r²SCAN gives Ba₂Zn₃In₄Sn in P4̄m2 a mass per unit volume of 6.53 g/cm³. r²SCAN predicts that Ba₁₂SrCa₃Ru₈O₃₆ in P3̄m1 has a mass per unit volume of 6.00 g/cm³. r²SCAN predicts that MgCrPt₆ in P4/mmm has a mass per unit volume of 17.3 g/cm³. r2SCAN+U predicts that KMoO(PO₄)Cl in P4/nmm (remark: elastically unstable) has a mass per unit volume of 3.05 g/cm³. r2SCAN+U gives SrFe₂O(BO₃)₂ in R32 a mass per unit volume of 3.03 g/cm³. r²SCAN gives Sr₂Pd₄ZnSb₃ in P4̄m2 a mass per unit volume of 7.65 g/cm³. r2SCAN+rVV10 predicts that In4GaBi2 in Cmmm has a mass per unit volume of 8.13 g/cm³. r2SCAN+rVV10 predicts that C₁₂H₁₂ErNaO₁₂ in C222₁ has a mass per unit volume of 2.38 g/cm³.